Computed values

compound & symmetry & functional & near-Fermi-level density of states (DOS, window half-width ≈ 0.2 eV) [states/eV per atom] \\
\hline
YHf$_{2}$B$_{6}$ & P6/mmm, No. 191 & mBEEF & 0.149 \\